{"compound": "low-density non-crystalline InGaZnO4 (mass density 5.53 g/cm³)", "system": "O atom (bonded to 2 In and 1 Zn; 2.86 Å from the defect) at an O vacancy (charge +2; the missing O was bonded to 3 In and 1 Ga; nearest metals Ga at 2.1 Å, In at 2.4 Å, In at 2.4 Å, In at 2.6 Å and In at 3.1 Å)", "method": "DFT (r2SCAN)", "remark": "not checked against measurements; a learned potential made the glass; without the cell's charged background, about 0.2 eV higher per unit of positive charge; with the core hole its sign may differ", "initial-state O 1s binding-energy shift (relative to its element's mean in the defect-free film) [eV]": 0.47, "initial-state O 1s binding-energy shift (relative to the same atom without the defect) [eV]": 0.62}